| Compound | Space group | System | Theory | Volume per atom [A^3/atom] |
|---|---|---|---|---|
| In2NP | P3m1, no. 156 | +1.6% biaxial strain in the (10-10) plane | r2SCAN | 21 |